Relaxed structures from a DFT study of Mn on Ga's site at the perfect screw dislocation in GaAs (F-43m)

They can include metastable forms and reference structures, such as a clean host or a free molecule. Learned potentials proposed many of the starting structures, and made any amorphous part.

The defect in the dipole's cell (As288Ga287Mn, net moment 4 μB), relaxed in r2SCAN:
576
Lattice="21.2493 -19.6576 2.0034 20.655 19.6576 -2.0062 0 0 16.0337" pbc="T T T"
Ga 30.108 10.235 -0.983
As 27.774 9.475 -0.771
Ga 13.839 6.89 -0.672
As 13.843 9.344 -0.741
As 25.466 6.182 -0.57
Ga 16.156 10.18 -0.593
Ga 23.124 10.261 -0.573
As 16.152 12.635 -0.556
Ga 25.43 13.557 -0.599
As 18.511 6.124 -0.502
Ga 20.821 6.965 -0.488
As 20.811 9.421 -0.53
As 23.114 12.718 -0.51
Ga 18.462 13.476 -0.472
Ga 18.541 3.672 -0.357
As 18.437 15.93 -0.324
Ga 20.738 16.784 -0.297
Ga 40.728 0.402 0.024
As 20.663 19.233 -0.033
Ga 5.79 0.483 0.11
Ga 30.019 0.688 0.193
As 25.712 -3.646 0.403
Ga 14.122 -2.954 0.382
As 5.689 2.922 0.384
Ga 35.99 3.613 0.413
Ga 28.036 -2.807 0.51
As 33.685 2.741 0.566
Ga 8.004 3.696 0.621
As 11.853 -3.881 0.691
As 8.01 6.162 0.736
Ga 11.811 -6.296 0.768
As 30.4 -6.941 0.85
Ga 31.293 6.959 0.891
As 10.335 9.402 0.989
As 31.294 9.416 0.971
As 9.46 -6.968 1.112
Ga 10.33 6.941 1.067
Ga 32.704 -6.13 1.21
Ga 28.934 3.865 1.238
As 28.938 6.281 1.191
Ga 12.665 10.177 1.214
As 32.679 -3.641 1.315
As 12.727 2.784 1.333
Ga 26.615 10.279 1.283
As 15.018 6.091 1.378
Ga 24.302 6.999 1.443
As 17.324 9.379 1.428
As 24.296 9.454 1.415
As 26.616 12.74 1.357
Ga 14.978 13.454 1.433
Ga 7.041 -2.768 1.524
Ga 15.031 3.634 1.524
As 21.991 6.156 1.524
Ga 17.332 6.923 1.478
Ga 19.637 10.218 1.475
As 19.625 12.673 1.526
Ga 21.934 13.514 1.519
As 4.74 -3.641 1.581
Ga 35.019 -2.919 1.589
As 26.663 2.908 1.579
As 10.712 -0.568 1.66
As 19.71 2.851 1.684
Ga 22.013 3.7 1.667
As 21.899 15.967 1.678
As 34.871 -0.476 1.912
Ga 12.945 0.369 1.92
As 17.501 -0.452 2.027
As 24.342 -0.395 1.997
Ga 2.285 0.438 2.001
Ga 19.794 0.404 1.975
Ga 26.616 0.439 1.964
Ga 37.202 0.375 2.006
As 6.959 -0.333 2.094
As 20.008 -16.806 2.287
Ga 22.311 -15.953 2.305
As 22.194 -3.692 2.294
Ga 17.569 -2.903 2.277
Ga 24.495 -2.839 2.338
As 22.285 -13.499 2.442
As 19.92 -6.988 2.443
Ga 22.23 -6.146 2.45
As 15.268 -3.751 2.404
As 37.166 2.817 2.376
Ga 4.535 3.73 2.406
Ga 17.629 -12.742 2.485
Ga 24.597 -12.662 2.518
As 17.62 -10.284 2.539
As 24.594 -10.204 2.55
Ga 19.933 -9.444 2.491
Ga 15.28 -6.204 2.537
As 15.313 -13.58 2.579
As 26.911 -6.903 2.616
Ga 10.611 -2.915 2.611
Ga 26.907 -9.359 2.684
As 29.268 -3.615 2.65
As 9.176 3.013 2.723
Ga 32.509 3.629 2.695
Ga 12.968 -9.474 2.752
As 12.969 -7.025 2.769
Ga 29.243 -6.089 2.799
As 32.485 6.097 2.817
Mn 29.903 0.563 2.96
Ga 30.112 10.246 3.03
Ga 9.076 0.608 3.067
As 30.164 2.981 3.117
As 11.523 6.108 3.14
As 33.917 -7.029 3.203
Ga 8.289 -6.101 3.182
Ga 11.525 3.641 3.232
Ga 13.841 6.918 3.339
Ga 27.779 7.008 3.26
As 13.831 9.379 3.27
As 27.783 9.464 3.26
As 8.314 -3.631 3.358
Ga 31.57 -2.853 3.398
As 25.465 6.188 3.442
Ga 16.151 10.191 3.414
Ga 23.12 10.253 3.437
As 16.143 12.647 3.45
Ga 25.426 13.547 3.402
As 18.503 6.113 3.505
Ga 20.815 6.957 3.518
As 20.807 9.413 3.477
As 23.112 12.708 3.496
Ga 18.454 13.485 3.537
As 36.215 -3.749 3.572
Ga 3.544 -2.834 3.645
As 16.218 2.81 3.588
Ga 25.485 3.734 3.566
Ga 38.517 -2.903 3.697
As 23.182 2.887 3.69
Ga 18.528 3.657 3.652
As 18.425 15.94 3.686
Ga 20.727 16.791 3.716
As 38.453 -0.452 3.943
As 3.388 -0.395 3.988
As 20.953 -0.425 4.004
As 27.843 -0.389 3.977
Ga 16.263 0.372 3.971
Ga 23.229 0.437 3.978
Ga 40.747 0.402 3.997
As 20.637 19.24 3.99
As 13.935 -0.483 4.071
Ga 5.655 0.439 4.074
Ga 33.876 0.351 4.076
As 23.482 -16.771 4.284
Ga 18.824 -16.001 4.322
As 18.734 -3.728 4.296
Ga 21.033 -2.875 4.269
Ga 18.759 -6.181 4.442
As 25.658 -3.674 4.408
Ga 14.077 -2.927 4.389
As 31.629 -0.517 4.419
As 5.711 2.907 4.394
Ga 35.983 3.633 4.445
As 18.799 -13.545 4.469
As 25.762 -13.474 4.529
Ga 21.111 -12.702 4.455
As 21.099 -10.247 4.498
Ga 23.413 -9.41 4.537
As 16.451 -7.022 4.527
As 23.397 -6.957 4.48
Ga 27.947 -2.808 4.482
Ga 14.15 -12.761 4.631
Ga 16.458 -9.476 4.56
Ga 25.709 -6.123 4.576
As 33.682 2.781 4.62
Ga 28.075 -12.655 4.702
As 14.146 -10.31 4.705
As 28.076 -10.203 4.711
As 11.743 -3.663 4.677
Ga 7.998 3.832 4.681
Ga 11.758 -6.148 4.77
As 7.988 6.254 4.76
Ga 30.402 -9.424 4.943
As 30.41 -6.969 4.863
Ga 31.285 6.922 4.885
As 10.339 9.411 5
As 31.286 9.387 4.972
As 9.45 -6.948 5.13
Ga 10.334 6.954 5.074
Ga 32.762 -6.299 5.204
As 28.97 6.115 5.196
As 32.806 -3.884 5.29
Ga 28.973 3.628 5.276
Ga 12.666 10.181 5.257
Ga 26.603 10.287 5.288
As 12.721 2.734 5.372
As 15.012 6.074 5.382
As 17.322 9.375 5.431
As 24.291 9.449 5.425
As 26.6 12.739 5.369
Ga 7.06 -2.811 5.498
Ga 15.028 3.609 5.54
As 21.984 6.156 5.532
Ga 17.327 6.916 5.485
Ga 24.295 6.992 5.454
Ga 19.636 10.217 5.481
As 19.628 12.674 5.529
Ga 14.982 13.444 5.457
Ga 21.94 13.519 5.524
As 4.746 -3.657 5.58
Ga 35.074 -2.954 5.6
As 26.642 2.899 5.577
Ga 9.041 0.555 5.673
As 19.708 2.85 5.69
Ga 22.011 3.702 5.672
As 21.911 15.975 5.678
As 35.15 -0.505 5.939
Ga 26.676 0.456 5.907
As 17.494 -0.462 5.976
As 6.833 -0.39 6.024
As 24.389 -0.395 6.016
Ga 2.278 0.438 6.046
Ga 19.775 0.4 5.954
Ga 37.388 0.379 6.018
Ga 12.852 0.329 6.135
As 20.007 -16.809 6.29
Ga 22.31 -15.961 6.307
As 22.195 -3.691 6.314
Ga 17.557 -2.91 6.272
As 22.286 -13.507 6.449
As 15.259 -3.763 6.385
Ga 24.496 -2.837 6.358
As 37.198 2.813 6.378
Ga 4.531 3.728 6.388
Ga 17.63 -12.735 6.498
Ga 24.597 -12.666 6.527
Ga 19.934 -9.441 6.504
As 19.921 -6.986 6.458
Ga 15.274 -6.217 6.532
Ga 22.232 -6.145 6.463
As 15.317 -13.567 6.602
As 17.621 -10.279 6.553
As 24.586 -10.213 6.557
As 26.894 -6.938 6.617
As 29.216 -3.669 6.611
Ga 12.958 -9.488 6.725
Ga 26.905 -9.393 6.688
As 12.956 -7.032 6.716
As 9.171 2.868 6.655
Ga 29.215 -6.122 6.796
Ga 10.609 -3.016 6.824
Ga 32.439 3.632 6.755
As 32.461 6.098 6.835
As 31.674 -0.633 6.959
Ga 30.106 10.225 7.031
As 10.697 -0.591 7.083
As 11.508 6.101 7.144
Ga 8.267 -6.109 7.203
Ga 31.562 -3.054 7.186
Ga 11.48 3.639 7.208
Ga 27.779 6.992 7.217
As 27.779 9.446 7.24
As 33.914 -7.025 7.274
As 30.128 2.846 7.29
Ga 13.839 6.889 7.345
As 13.843 9.342 7.277
As 8.271 -3.652 7.399
As 25.467 6.173 7.443
Ga 16.156 10.177 7.424
Ga 23.122 10.261 7.444
Ga 25.428 13.559 7.417
As 18.51 6.124 7.515
Ga 20.82 6.965 7.529
As 20.809 9.421 7.487
As 16.154 12.632 7.461
As 23.113 12.718 7.507
Ga 18.462 13.475 7.545
As 36.218 -3.761 7.61
Ga 3.56 -2.826 7.646
As 16.241 2.816 7.605
Ga 25.486 3.718 7.592
Ga 38.516 -2.908 7.721
As 23.176 2.884 7.695
Ga 18.54 3.671 7.661
As 18.44 15.929 7.693
Ga 20.74 16.784 7.72
Ga 33.823 0.319 7.869
As 38.459 -0.46 8.017
As 3.487 -0.382 8
As 20.915 -0.423 8.006
As 27.776 -0.401 7.985
Ga 16.427 0.38 7.977
Ga 23.204 0.434 7.967
Ga 40.738 0.403 8.039
As 20.666 19.233 7.985
As 14.187 -0.505 8.06
Ga 5.79 0.482 8.127
As 23.475 -16.769 8.296
Ga 18.84 -15.989 8.331
As 18.715 -3.723 8.304
Ga 21.015 -2.872 8.277
Ga 29.994 0.542 8.305
As 25.693 -3.663 8.417
Ga 14.121 -2.956 8.4
As 5.689 2.922 8.401
Ga 35.983 3.608 8.437
As 18.81 -13.537 8.476
As 25.764 -13.474 8.54
Ga 21.119 -12.697 8.461
As 21.107 -10.243 8.506
Ga 23.419 -9.405 8.547
As 16.436 -7.017 8.537
As 23.407 -6.951 8.49
Ga 18.747 -6.179 8.45
Ga 28.008 -2.819 8.509
Ga 14.13 -12.75 8.644
Ga 16.444 -9.474 8.571
Ga 25.721 -6.116 8.581
As 33.676 2.732 8.6
Ga 8.005 3.695 8.638
Ga 28.072 -12.635 8.747
As 14.123 -10.287 8.714
As 28.076 -10.186 8.738
As 11.852 -3.885 8.708
Ga 11.809 -6.301 8.785
As 8.01 6.161 8.754
As 30.403 -6.953 8.868
Ga 31.289 6.952 8.903
Ga 30.409 -9.416 8.956
As 10.335 9.399 9.009
As 31.291 9.41 8.987
As 9.458 -6.976 9.128
Ga 10.33 6.939 9.085
Ga 32.716 -6.164 9.228
As 28.944 6.244 9.207
Ga 12.667 10.17 9.236
As 32.705 -3.685 9.324
Ga 28.952 3.821 9.265
Ga 26.617 10.273 9.288
As 12.727 2.784 9.351
As 15.017 6.092 9.396
As 17.324 9.379 9.446
As 24.297 9.451 9.429
As 26.616 12.736 9.368
Ga 7.04 -2.768 9.541
Ga 15.031 3.634 9.542
As 21.991 6.155 9.54
Ga 17.332 6.923 9.495
Ga 24.304 6.995 9.457
Ga 19.636 10.218 9.492
As 19.624 12.673 9.544
Ga 14.982 13.447 9.452
Ga 21.934 13.515 9.537
As 4.739 -3.64 9.598
Ga 35.035 -2.932 9.606
As 26.665 2.901 9.588
As 10.712 -0.569 9.676
As 19.711 2.851 9.702
Ga 22.014 3.7 9.683
As 21.899 15.967 9.696
As 34.908 -0.486 9.925
Ga 12.945 0.369 9.937
Ga 26.611 0.435 9.936
As 17.499 -0.453 10.05
As 24.341 -0.398 10.014
Ga 2.287 0.439 10.018
Ga 19.791 0.404 10.002
Ga 37.23 0.374 10.02
As 6.958 -0.333 10.111
As 20.011 -16.806 10.303
Ga 22.313 -15.952 10.321
As 22.193 -3.693 10.312
Ga 17.568 -2.904 10.297
As 15.267 -3.752 10.422
Ga 24.494 -2.839 10.354
As 37.173 2.815 10.393
Ga 4.536 3.732 10.423
As 22.285 -13.499 10.459
Ga 17.626 -12.744 10.503
Ga 24.597 -12.662 10.535
Ga 19.932 -9.445 10.509
As 19.92 -6.989 10.461
Ga 22.229 -6.146 10.468
As 15.31 -13.585 10.598
As 17.618 -10.286 10.556
As 24.593 -10.204 10.567
As 26.91 -6.907 10.631
Ga 15.278 -6.206 10.555
As 29.266 -3.631 10.644
Ga 10.611 -2.915 10.627
Ga 26.906 -9.362 10.702
As 9.177 3.012 10.74
Ga 32.481 3.639 10.733
Ga 12.965 -9.477 10.769
As 12.967 -7.028 10.786
Ga 29.24 -6.1 10.812
As 32.479 6.104 10.836
Ga 30.038 0.598 10.899
Ga 30.112 10.25 11.042
Ga 9.076 0.607 11.084
As 33.92 -7.037 11.23
Ga 8.288 -6.103 11.196
As 30.132 3.007 11.224
As 11.523 6.108 11.158
Ga 11.525 3.641 11.25
Ga 27.777 7.019 11.26
As 13.831 9.379 11.293
As 27.782 9.471 11.267
As 8.314 -3.632 11.373
Ga 31.569 -2.92 11.376
Ga 13.841 6.918 11.358
Ga 16.152 10.19 11.433
Ga 25.427 13.547 11.414
As 18.504 6.113 11.522
As 25.468 6.188 11.455
Ga 20.816 6.958 11.534
As 20.808 9.413 11.493
Ga 23.122 10.251 11.452
As 16.143 12.646 11.471
As 23.113 12.707 11.512
As 36.222 -3.757 11.592
As 16.218 2.811 11.606
Ga 25.488 3.732 11.574
Ga 18.454 13.484 11.556
Ga 38.522 -2.906 11.715
Ga 3.543 -2.833 11.662
As 23.186 2.888 11.707
Ga 18.529 3.658 11.67
As 18.424 15.939 11.707
Ga 20.725 16.791 11.734
As 27.926 -0.33 11.916
As 38.461 -0.454 11.964
As 3.387 -0.394 12.006
As 20.967 -0.422 12.027
Ga 16.261 0.373 11.99
Ga 23.249 0.44 12.002
Ga 40.753 0.403 12.016
As 20.636 19.24 12.011
As 13.934 -0.482 12.089
Ga 5.654 0.44 12.091
Ga 33.912 0.37 12.067
As 23.483 -16.77 12.301
Ga 18.83 -15.998 12.339
As 18.738 -3.725 12.315
Ga 21.039 -2.872 12.289
As 31.681 -0.572 12.293
As 25.693 -3.638 12.419
Ga 14.076 -2.926 12.407
As 5.711 2.908 12.411
As 18.803 -13.541 12.485
As 25.763 -13.473 12.546
Ga 21.115 -12.696 12.472
As 21.106 -10.24 12.515
As 16.453 -7.02 12.544
As 23.411 -6.941 12.496
Ga 18.762 -6.179 12.459
Ga 27.996 -2.766 12.481
Ga 35.992 3.637 12.46
Ga 14.148 -12.761 12.648
Ga 16.458 -9.475 12.578
Ga 23.42 -9.398 12.554
Ga 25.727 -6.097 12.589
As 33.687 2.789 12.635
Ga 28.076 -12.653 12.719
As 14.146 -10.309 12.722
As 28.076 -10.201 12.728
As 11.743 -3.662 12.694
Ga 7.998 3.833 12.698
Ga 11.758 -6.146 12.785
As 7.989 6.255 12.777
As 30.41 -6.965 12.881
Ga 31.287 6.948 12.902
Ga 30.402 -9.421 12.96
As 10.338 9.415 13.018
As 31.29 9.407 12.989
As 9.45 -6.945 13.145
Ga 10.334 6.957 13.091
Ga 32.761 -6.291 13.227
As 28.959 6.188 13.222
As 32.799 -3.874 13.31
Ga 28.949 3.732 13.295
Ga 12.663 10.189 13.277
Ga 26.602 10.293 13.299
As 12.721 2.735 13.389
As 15.013 6.074 13.4
As 17.324 9.376 13.449
As 24.292 9.449 13.441
As 26.6 12.743 13.383
Ga 7.061 -2.811 13.514
As 21.986 6.157 13.548
Ga 17.328 6.917 13.503
Ga 24.297 6.992 13.469
Ga 19.638 10.217 13.498
As 19.63 12.674 13.547
Ga 14.977 13.449 13.474
Ga 21.942 13.518 13.54
As 4.747 -3.657 13.595
Ga 35.072 -2.955 13.611
As 26.648 2.929 13.598
Ga 15.029 3.609 13.557
Ga 9.041 0.555 13.69
As 19.71 2.851 13.706
Ga 22.013 3.704 13.687
As 21.912 15.974 13.696
Ga 26.768 0.492 13.904
As 17.498 -0.459 13.992
As 35.142 -0.505 13.951
As 6.833 -0.39 14.041
As 24.457 -0.376 14.026
Ga 19.781 0.402 13.971
Ga 37.383 0.376 14.033
Ga 2.277 0.439 14.065
Ga 12.85 0.329 14.152
As 20.012 -16.808 14.306
Ga 22.313 -15.959 14.323
As 22.215 -3.678 14.329
Ga 17.56 -2.907 14.289
As 15.261 -3.759 14.401
Ga 24.522 -2.821 14.374
As 37.203 2.813 14.392
Ga 4.532 3.73 14.405
As 22.289 -13.503 14.465
Ga 17.634 -12.731 14.514
Ga 24.599 -12.661 14.544
Ga 19.939 -9.435 14.52
As 19.93 -6.978 14.474
Ga 15.277 -6.212 14.549
Ga 22.242 -6.134 14.48
As 15.32 -13.564 14.618
As 17.626 -10.274 14.57
As 24.59 -10.207 14.574
As 26.901 -6.925 14.633
As 29.222 -3.644 14.625
Ga 12.963 -9.478 14.741
Ga 26.908 -9.383 14.704
As 12.96 -7.024 14.732
As 9.171 2.869 14.672
Ga 29.22 -6.104 14.81
Ga 10.609 -3.014 14.841
Ga 32.456 3.668 14.764
As 32.469 6.126 14.848
As 31.643 -0.562 14.889
As 10.696 -0.59 15.101
Ga 8.268 -6.107 15.219
Ga 31.557 -2.99 15.193
Ga 11.48 3.64 15.224
As 11.508 6.102 15.16
Ga 27.767 7.032 15.241
As 33.908 -7.015 15.298
As 30.123 2.962 15.278
As 8.271 -3.651 15.415
As 36.208 -3.756 15.629
As 16.242 2.817 15.621
Ga 25.483 3.726 15.614
Ga 38.508 -2.906 15.74
Ga 3.561 -2.827 15.662
As 23.176 2.889 15.712
Ga 33.795 0.327 15.87
As 38.446 -0.459 16.039
As 3.487 -0.383 16.018
As 20.935 -0.418 16.015
As 27.818 -0.37 16.047
Ga 16.427 0.381 15.991
Ga 23.232 0.439 15.973
As 14.186 -0.504 16.075
As 23.475 -16.768 16.314
Ga 18.844 -15.987 16.346
As 18.722 -3.718 16.318
Ga 21.024 -2.867 16.289
As 18.812 -13.535 16.492
Ga 21.122 -12.694 16.478
As 21.111 -10.239 16.522
As 23.415 -6.943 16.507
Ga 18.752 -6.174 16.466
As 25.765 -13.472 16.557
Ga 16.45 -9.467 16.587
Ga 23.424 -9.399 16.564
As 16.441 -7.011 16.553
Ga 25.73 -6.103 16.6
Ga 14.14 -12.736 16.659
As 14.129 -10.276 16.73
Ga 28.072 -12.631 16.763
As 28.077 -10.181 16.753
Ga 30.408 -9.407 16.972
